HSE06 predicts that Ag2Cu7 (P-31m) has a density of electronic states g(E) within roughly 0.2 eV on either side of the Fermi level of 0.229 states/eV per atom. r²SCAN gives praseodymium silver oxide (PrAg7O12) (Im-3) a volume per atom of 12.1 Å3/atom. PBEsol predicts that Cd2ZnGe2O7 (P-421m) has a volume per atom of 13.6 Å3/atom. HSE06+D3(BJ) predicts that Te2O3F2 (P-1) (+3.6% axial strain in the [100] direction) has a threshold energy for strong absorption (10 per micrometer) of 4.960 eV, a reflectance at 589 nm of 11.52 %, a 589 nm refractive index of 2.027, an extinction coefficient k at 589 nm of 0.000, a 193 nm refractive index of 2.180 and an extinction coefficient k at 193 nm of 1.144. HSE06 predicts that intermetallic HfZrAg8 (C2/m) has an E_f of 0.03 eV atom⁻¹. SevenNet-l3i5 (machine-learned potential) predicts that Ti2Rh (I4/mmm) (-3% uniaxial strain along [001]) has a volume per atom of 15.3 Å3/atom. r2SCAN+SOC gives potassium iron tantalum oxide (KFeTa2O6) (Fm-3m) (remark: not the ground state) a computed bandgap energy of 0.00 eV. rVV10 gives C27H20OS2 (P-1) (remark: without LO-TO splitting) an ω_max(Γ) of 3142 cm-1.